Computed values

- RuBaAs [#129]: PBEsol atomic volume 27.6 Å³/atom
- LiYSe2 [R3m]: r²SCAN CBM effective mass 0.66 m_e
- Al2GaB2As5 [#160]: r²SCAN CBM effective mass 0.23 m_e
- ordered In0.6Al0.4P0.6As0.4 [#44]: PBEsol (remark: without LO-TO splitting) highest-frequency Γ mode without LO–TO splitting 407 cm-1